When ordered ZrBr3.5Cl0.5 (space group #1) is calculated with rVV10 (remark: doubtful: it includes the strain energy of another functional's geometry), the alloy formation enthalpy from the P2/c parent compounds ZrCl4 and ZrBr4 is 0.963 meV/atom.